We ran HSE06+D3(BJ) on InAl<sub>3</sub>Se<sub>4</sub> (space group P6<sub>3</sub>mc) (constrained to the InAl<sub>3</sub>Te<sub>4</sub> lattice) and found that its computed E<sub>gap</sub> is 1.25 eV.
We ran HSE06 on RbAgTe (space group P6<sub>3</sub>/mmc) and found that its computed E<sub>gap</sub> is 1.28 eV.
We ran HSE06 on KPS2 (space group P-3m1) and found that its computed E<sub>gap</sub> is 0.94 eV.
When CsFeF<sub>6</sub> (space group R-3m) is calculated with PBEsol+U, the computed E<sub>gap</sub> is 1.58 eV.